crystal	symmetry	case	functional	E_vac − E_CBM [eV]
monoclinic magnesium lead selenide MgPb4Se5 (110) surface	C2/m, #12	12.0-Å-thick slab	rev-vdW-DF2	3.7